Computed values

GaInS2Te2Zn in P1 | PBEsol | cell volume per atom 26.3 Å3/atom
GePtRuSi in Pmc2_1 | PBEsol | compression modulus 198 GPa
Lu2S2Se in Immm | PET-MAD-S 1.6 (machine-learned potential) | ΔH_f -2.27 eV per atom
chalcopyrite copper indium telluride | LDA | maximum zone-centre vibrational frequency of the computational cell 197.7 cm⁻¹